DFT results

According to WC, Sn₂MgPbTe₄ (Cmmm) has a formation energy of -0.44 eV per atom. According to vdW-DF-cx, Mo2CrN (P63/mmc) (remark: doubtful: it includes the strain energy of another functional's geometry) has a formation energy of -0.04 eV per atom. According to HSE, AgCoBa₂N (P4/mmm) (remark: doubtful: it includes the strain energy of another functional's geometry) has a formation energy of -0.20 eV per atom. At the MACE-MPA-0 (machine-learned potential) level, VZr₂HfN₄ (Cm) shows a formation energy of -1.55 eV per atom. At the r²SCAN+rVV10 level, Zr3PtS4Te4 (P2/m) shows a formation energy of -1.05 eV per atom. At the HSE level, Ga₅B₃N₇P (P3m1) (remark: doubtful: it includes the strain energy of another functional's geometry) shows a formation energy of -0.30 eV per atom. According to LAK, CsTaSb2O8 (C2/m) (remark: doubtful: it includes the strain energy of another functional's geometry) has a formation energy of -2.02 eV per atom. According to GGA-PBEsol, TaNi₂MgO₆ (R3) has a formation energy of -1.88 eV per atom. According to SevenNet-0 (machine-learned potential), TlAgO₂ (R3̄m) has a formation energy of -0.52 eV per atom. According to GGA-PBEsol, La2Pt3Hg3 (Amm2) has a formation energy of -0.64 eV per atom. At the DFT-LDA level, YSc2Ge4 (Immm) (remark: doubtful: it includes the strain energy of another functional's geometry) shows a formation energy of -0.80 eV per atom. According to HSE, Ca₂LiNaBr₆ (R3) has a formation energy of -2.04 eV per atom.